First-principles data

Task: estimate the r²SCAN+rVV10 result for a free-standing (112) film of 8 cation layers cut from tetragonal (P42/nmc) ZrO2 (indexed on a 3.6 × 3.6 × 5.2 Å cell, with 4 H2O taken up on each face per 37 Å² cell) (remark: not checked against measurements; it may have no barrier to the lower form; only metastable).
Answer: longitudinal surface stress along the 5.08 Å edge of the surface cell (negative if compressive) 1.38 N/m, in-plane surface stress normal to the 5.08 Å lattice vector (positive = tensile) 0.84 N/m and absolute in-plane shear surface stress parallel to the 5.08 Å cell edge 0.00 N/m